Within rev-vdW-DF2, Ti(NH2)F2* → Ti(HF)(NH)F* on N/Ti-terminated TiN(100) (remark: this method puts whole depositions too far uphill) is found to have a ΔrE for separately adsorbed species of 2.16 eV.
interstitial H at the metastable form of the coincidence interface of IrAl(110) with O-terminated α-quartz SiO2(0001) (interfacial solute density of one atom per 1.27 nm², 10:6 surface cells in coincidence at 0°, SiO2 side strained by 1.4% and -0.6%) was studied in DFT-PBEsol (remark: not checked against measurements; an idealized interface, with no sites tried inside the SiO2; the partner has distorted; the clean interface may be only metastable), where its segregation energy for the energetically preferred site, interstitial solute in bulk IrAl as reference (negative = stable segregation) equals -2.46 eV.
The reaction O-H* + SiH2(NEt2)2 → O-SiH2(NEt2)* + HNEt2 (first ligand exchange) on hydroxylated monoclinic HfO2(-111) surface with terminal and bridging OH densities of 2.3 and 2.3 nm⁻², respectively (1.31 nm² simulation cell) was studied in HSE06-D3(BJ)//r2SCAN+rVV10 (remark: r2SCAN+rVV10 missed its lab check on barriers; a barrierless path may exist; a higher saddle may lie on the way; a lower path may exist; the reference surface relaxed to a lower form), where its transition-state energy relative to the adsorbed state equals 0.22 eV, its transition-state energy relative to the separated reactants equals -1.30 eV and its overall activation energy, largest rise from any state to a later one, with desorption included equals 1.12 eV.
Within transition-state theory on r2SCAN+rVV10 (no better than guessing on published processes), the initial uptake of tricarbonyl(trimethylenemethane)ruthenium after the inhibitor iodoethane (100 Pa; a full layer wherever it stays) on pristine Ru(0001) against a methylated amorphous SiO2 model of SiOCH bearing 2.8 Si-CH3 and 1.4 OH groups per nm² (precursor partial pressure 10 Pa) (remark: this method missed its lab check on sticking probabilities; first steps on ideal surfaces, not a film's selectivity; one patch of a glass that a learned potential made; the slab may have a lower form; this approach missed its lab check on selectivity; uptake on Ru(0001) is rough; uptake on SiOCH may be too low) is found to have a log10 of the relative uptake rate on Ru(0001) versus SiOCH at 150 °C of -0.6.
dissociative electron attachment to gas-phase WOCl yielding WCl⁻ + O was studied in ωB97M-V//ωB97X-D3(BJ) (remark: not checked against measurements), where its thermochemical reaction threshold ΔE(0 K) equals 5.77 eV.
Within TASK on r2SCAN geometries, 1.85 at.% Bi-substituted Si (Fd-3m, impurity density 9.2×10²⁰ cm⁻³) (periodic dopants in charge state q = 0, undoped lattice parameters from r2SCAN, w/o SOC) (remark: not checked against measurements) is found to have a band velocity at EF normalised to the undoped value after correction for band folding by the dopant array of 0.98, an unfolded spectral weight at the Fermi level of 91 %, a projection of the band onto Bi atoms at the Fermi surface of 6.0 % and a projected weight of the undoped band on the atom to be replaced, at the Fermi surface of 1.9 %.
Within r2SCAN+rVV10, the reaction EtOH → OEt* + H* (by O-H scission; EtOH = ethanol) on bare W(110) (1.13 nm² cell) (remark: not checked against measurements) is found to have an energy of the adsorbed products relative to the separated reactants of -2.79 eV.
Within HSE06 on r2SCAN+rVV10 geometries, tetragonal (P42/nmc) ZrO2 with Ca on 3.12% of the cation sites and Ta on 6.25% of the cation sites (stress-free, one quasi-random Zr29Ta2CaO64 cell) (remark: not checked against measurements) is found to have a HOMO energy relative to the polar Pca2_1 phase, anion-aligned of -0.13 eV and a conduction band minimum relative to that of the polar Pca21 phase (aligned at the anions) of 0.16 eV.
Ti at the (10-13)[1-210] symmetric tilt grain boundary of hcp Ru (most open Ru substitutional site, solute coverage 1/0.67 nm⁻²) was studied in DFT-r2SCAN (remark: this method missed its lab check), where its E_seg relative to a substitutional site in bulk Ru (negative if bound) equals -0.43 eV.
Within rev-vdW-DF2//r2SCAN+rVV10, MeOH adsorbed on bare AlN(10-10) (coverage 1.08 per nm², intact) (remark: not checked against measurements; at best metastable, as a reacted form is lower in r2SCAN+rVV10) is found to have an electronic adsorption energy ΔE_ads, exothermic negative of -1.48 eV.
MoO2Cl2 adsorbed on a full inhibitor layer of 1,2,4-triazole (bound by triazole → C2H3N3*; 2.6 per nm²), less one molecule per cell, on clean (110) surface of molybdenum (supercell area 1.54 nm², p_gas = 10 Pa) was studied in transition-state theory on rev-vdW-DF2//r2SCAN+rVV10 (remark: not checked against measurements; with estimated vibrations), where its log10 of the equilibrium fractional coverage by the intact molecule at 400 °C, ignoring reactions equals 0.0.
Within DFT-HSE06, Br on C's site in 3C-SiC in F-43m is found to have a closest bromine–silicon distance, charge state +3 of 2.32 Å, a Br displacement from the ideal lattice site, charge state +3 of 0.00 Å, a closest bromine–silicon distance, charge state +2 of 2.34 Å, a Br displacement from the ideal lattice site, charge state +2 of 0.01 Å, a closest bromine–silicon distance, charge state +1 of 2.36 Å and a Br displacement from the ideal lattice site, charge state +1 of 0.02 Å.
Within r2SCAN with semicore states, an O atom (bonded to 2 In and 1 Ga at 1.80 to 2.19 Å) in amorphous In-Ga oxide (In:Ga = 1:1) (defect-free, quenched sample 3) (remark: such values missed their lab check; a learned potential made the glass) is found to have an electric quadrupole coupling constant C_Q of the O-17 nucleus of 5.06 MHz.
Within r2SCAN on HSE06 geometries, the oxygen–vacancy pair (Vac_C–O_C) in diamond (C) (charge 0, spin 1, about C3v symmetry, nucleus: C with 4 C at 1.54 to 1.55 Å, 2.45 Å from the atom with the most spin, mean of 6 alike) is found to have a spin density integrated over the atom's Voronoi cell of 0.031 electrons.
Within rev-vdW-DF2//r2SCAN+rVV10, the reaction N-H* + Hf(NMe2)4 → N-Hf(NMe2)3* + HNMe2 (Hf(NMe2)4 = tetrakis(dimethylamido)hafnium) at a full inhibitor layer of bis(dimethylamino)dimethylsilane (bound by SiMe2(NMe2)2 + H* → SiC4H12N* + C2H7N; 2.0 per nm²), less one molecule per cell, on β-Si3N4(0001) with 6.0 OH/nm² and 6.0 NH/nm² (1.50 nm² periodic slab model) (remark: not checked against measurements; an unconfirmed saddle; other bonds change too; the slab has a lower form) is found to have a transition-state energy relative to the separated reactants of 0.95 eV, a ΔE‡ (from the adsorbed state) of 1.96 eV and a transition-state destabilization by the inhibitor (positive if raised), inhibited minus uninhibited surface at their respective best sites of 1.10 eV.
Hf0.5Zr0.5O2 + 6.25 at.% Y (cation basis), orthorhombic Pbca, antipolar, with 1.56% of O sites empty to balance the dopant charge (coherent with the (111) plane of the polar phase at -1% biaxial strain, in its own most stable orientation, one SQS supercell (Hf15Zr15Y2O63)) was studied in r2SCAN+rVV10 (remark: not checked against measurements), where its computed energy gap (counting any defect levels) equals 3.88 eV.
Within rev-vdW-DF2, Si-terminated PtSi(011) slab (axes b < a < c) carrying adsorbed CH2CHCH2 is found to have a sum of net atomic Bader charges over the adsorbate of -1.17 e, a ΔΦ_ads at an area of 1.58 nm² per adsorbate of -0.38 eV and a highest harmonic wavenumber of the adsorbate of 3031 1/cm.
Within DFT-HSE06, O-site vacancy in amorphous quaternary In–Ga–Zn–O, In:Ga:Zn = 2:1:1 (remark: a learned potential made the glass; not checked against measurements) is found to have a sample-to-sample standard deviation of the long-range migration barrier out of the deepest site, charge state +2 of 0.20 eV.
Within rev-vdW-DF2//r2SCAN+rVV10, a neutral In atom on Ga's site in clean GaAs(111)B-2×2 (1.66 nm² cell) (remark: r2SCAN+rVV10 missed its lab check) is found to have a segregation energy from the sixth atomic layer to the second atomic layer, negative if favourable of -0.17 eV and a ΔE_seg (L6 → L4), <0 favourable of -0.07 eV.
Within DFT-r2SCAN, interstitially incorporated Ru in amorphous LaAlO3 (εF = Eg/2, referenced to the VBM) (remark: not checked against measurements; a learned potential made the glass) is found to have a preferred charge state of 2 e.
Within binary-encounter-Bethe (BEB) theory on Hartree-Fock orbitals with an ωB97M-V threshold, gaseous AlCl(OH) (name: chloro(hydroxo)aluminium) (remark: not checked against measurements) is found to have an electron-impact TICS at 10 eV of 0.237 Å², an electron-impact TICS at 12 eV of 0.519 Å², an electron-impact TICS at 15 eV of 1.37 Å², an electron-impact TICS at 20 eV of 3.21 Å², an electron-impact TICS at 30 eV of 5.60 Å² and an electron-impact TICS at 50 eV of 7.42 Å².
The band of the antisymmetric deformation of NH3 bonded to Ga (mixed with the scissor of NH2 bonded to Ga; 6 modes per cell) on (0001) surface of GaN with three quarters of the outermost gallium atoms bonded to NH2 and the remainder to NH3 (slab model with a cell area of 1.0 nm²) was studied in r2SCAN+rVV10 (remark: not checked against measurements; the slab has an unscreened polarization field), where its absolute IR intensity A per cell (E-field perpendicular to the surface) equals 8.0 km/mol.
Within r2SCAN+rVV10, wurtzite ZnO(10-10) with 8.9 H/nm² adsorbed on the bare surface (in-plane supercell area: 1.34 nm2) is found to have a mean QTAIM (Bader) atomic charge of added H bonded to 1 Zn of -0.39 e and a d_H-Zn (avg.), added H bound to 1 Zn of 1.552 Å.
Within LAK on r2SCAN geometries, an O atom (bonded to 1 In, 1 Ga and 1 Zn; 3.99 Å from the defect) at interstitial H (charge +1; as a hydroxyl; nearest metals In at 2.6 Å, Ga at 2.7 Å, Zn at 2.7 Å, Zn at 2.8 Å and Ga at 3.0 Å) in amorphous InGaZnO4 (a-InGaZnO4) (remark: such values missed their lab check; a learned potential made the glass) is found to have an electric quadrupole coupling constant C_Q of the O-17 nucleus of 2.24 MHz.